BPSG (Si28B6P4O75 model, Si:B:P = 14:3:2), reaction B-O + NH3 → B-NH2 + H-O of one molecule with one B-O bond, reactant state with the molecule adjacent to one representative 1.36 Å bond, target B linked to 3 O, leaving-group O linked to 1 B and 1 Si at 127° to that bond
functional: r2SCAN+rVV10
remark: the glass is a bond-switching model
q_Bader(attacked B): 2.43 e
leaving O Bader charge: -1.63 e
Bader charge of the nitrogen from the molecule: -1.34 e
net atomic charge of the transferred H from Bader analysis: 0.49 e

amorphous SiBCN network in which 8% of the atoms are hydrogen (simulation cell Si28B24N54C8H10), reaction B-N + H2O → B-OH + H-N of one molecule with one B-N bond, at one 1.49 Å bond picked as typical, with the attacked B bonded to 2 N and 1 C, and the leaving N to 1 B and 2 Si at angles of 104° and 129° to the bond, at the transition state
functional: r2SCAN+rVV10
remark: the glass is a bond-switching model
q_Bader(attacked B): 2.22 e
leaving N Bader charge: -2.13 e
Bader charge of the oxygen from the molecule: -1.33 e
net atomic charge of the transferred H from Bader analysis: 0.54 e